Formula  Case  Functional  Remark  Result
cluster of 3 copper atoms on the (100) face of silicon (2×1 reconstruction), with one NH₂ and one H coadsorbed on every dimer and all NH₂ lined up on one side of the row  -  r2SCAN+rVV10  this method missed its lab check; reactions weren't searched for, so a lower one may exist  ΔE (surface-bond-breaking vs lowest-energy intact configuration) -0.30 eV
W(110) (clean surface)  reaction [C2H3O2]* + Zr(NMe2)4 → NMe2* + [C2H3O2]Zr(NMe2)3* (Zr(NMe2)4 = tetrakis(dimethylamido)zirconium) at a full inhibitor layer of acetic acid (bound by AcOH → C2H3O2* + ½ H2; 7.4 per nm²), in-plane cell area 1.48 nm², pressure of the gas 10 Pa  transition-state theory on r2SCAN+rVV10  not checked against measurements; from a constrained structure, not a true saddle; with estimated vibrations  lg(A/s⁻¹) for the forward reaction of the adsorbed reactant, T = 250 °C 8.0; decadic logarithm of the rate coefficient in s⁻¹ for reaction out of the adsorbed state at 250 °C -58.9
CH₂NH₂* → CH₂NH* + H* step on ruthenium/silicon-terminated CsCl-type RuSi(110)  -  r2SCAN+rVV10//rev-vdW-DF2  not checked against measurements  surface reaction energy ΔE, each adsorbate in its own cell 0.27 eV
a-In–Ga–Zn–O with cation ratio In:Ga:Zn = 10:1:1  In atom (neighbours O at 2.08, 2.10, 2.19, 2.19 and 2.20 Å; nearest metal Ga at 3.08 Å; 1.92 Å from the defect) at an O vacancy (charge +2; the missing O was bonded to 3 In; nearest metals In at 1.9 Å, In at 2.2 Å, In at 2.6 Å, In at 3.5 Å and In at 3.7 Å)  r2SCAN meta-GGA  such values missed their lab check, which had only other elements; a learned potential made the glass; the structure isn't a minimum in HSE06; includes a lasting rearrangement of the glass  nuclear quadrupole interaction constant C_Q(¹¹⁵In) -285 MHz; η (EFG) 0.61